Computed values

Task: estimate the RPBE//rev-vdW-DF2 result for the reaction NCCN* → 2 CN* on Mo(110).
Answer: ETS − EIS, with the adsorbed reactant as initial state 0.42 eV

Task: estimate the optB88-vdW//rev-vdW-DF2 result for the reaction CCCHCO* → CHCC* + CO* on Ru(10-11) (remark: the same calculation in rev-vdW-DF2 missed its lab check).
Answer: ETS − EIS, with the adsorbed reactant as initial state 0.54 eV